Simulation summary

[r2SCAN+rVV10] LaBaSb₂Te₆ in P2₁/c, #14: distance to the next valence band = 0.00 eV
[r2SCAN+rVV10] Al₂PtBr₄Cl₄ in C2/m, #12: distance to the next valence band = 0.01 eV
[r2SCAN] HgMgS₂ in Pna2₁, #33: distance to the next valence band = 0.00 eV
[r2SCAN] K₆H₅Cl in C2/m, #12: distance to the next valence band = 0.00 eV
[r2SCAN] ZnSrSbF in P4/nmm, #129: distance to the next valence band = 0.00 eV
[r2SCAN+rVV10] Cs₄S₂H₂Se in I4/mmm, #139: distance to the next valence band = 0.08 eV
[r2SCAN] In₂AgLiS₄ in I-4, #82: distance to the next valence band = 0.00 eV
[r2SCAN] BaW₂O₁₂P₂ in P2₁/c, #14: distance to the next valence band = 0.00 eV
[r2SCAN+rVV10] FrNaS in P4/nmm: distance to the next valence band = 0.00 eV
[r2SCAN+rVV10] ThHgTl₂Br₆ in R3, #146: distance to the next valence band = 0.22 eV
[r2SCAN] As6O13 in P21/m: distance to the next valence band = 0.00 eV
[r2SCAN] MgAg₂BaF₆ in P2₁/c, #14: distance to the next valence band = 0.00 eV
[r2SCAN] Ni₄Ti₃Sb₄ in I-42m, #121: distance to the next valence band = 0.00 eV
[r2SCAN] K₃RbSb₂O₅ in Cm, #8: distance to the next valence band = 0.29 eV
[r2SCAN] Ho2O2Se in P-3m1: distance to the next valence band = 0.00 eV
[r2SCAN] GeSiON₂ in Cm, #8: distance to the next valence band = 0.36 eV
[r2SCAN] Cs₃TlSe₂O₈ in P-3m1, #164: distance to the next valence band = 0.19 eV
[r2SCAN+rVV10] NaCl-type SrS: distance to the next valence band = 0.00 eV
[r2SCAN] Ce₂O₉P₂ in Cmce, #64: distance to the next valence band = 0.00 eV
[r2SCAN+rVV10] GaBiCs₂Br₆ in I4/m, #87: distance to the next valence band = 2.49 eV
[r2SCAN] MgCu₂Si₄O₁₂ in P-1, #2: distance to the next valence band = 0.01 eV
[r2SCAN+rVV10] ZnHgSe₂ in Pna2₁, #33: distance to the next valence band = 0.00 eV
[r2SCAN] chalcopyrite CaGeN₂: distance to the next valence band = 0.61 eV
[r2SCAN+rVV10] AgNa₃K₄Cl₈ in R-3m, #166: distance to the next valence band = 0.00 eV
[r2SCAN] Ce(TeO3)2 in P21/c: distance to the next valence band = 0.00 eV
[r2SCAN] MgGe2Se3 in Immm: distance to the next valence band = 1.81 eV
[r2SCAN] alpha-BiB₃O₆ in C2, #5: distance to the next valence band = 0.35 eV
[r2SCAN+rVV10] AlLiS₃O₆Cl₄ in Pnma, #62: distance to the next valence band = 0.00 eV
[r2SCAN] BiLaF₆ in Amm2, #38: distance to the next valence band = 0.86 eV
[r2SCAN] HoNa₂IO₆ in P2₁/c, #14: distance to the next valence band = 0.00 eV
[r2SCAN+rVV10] C₁₂H₂₅NO₅ in P1, #1: distance to the next valence band = 0.29 eV
[r2SCAN+rVV10] C₁₄H₁₀F₆N₂ in P-1, #2: distance to the next valence band = 0.00 eV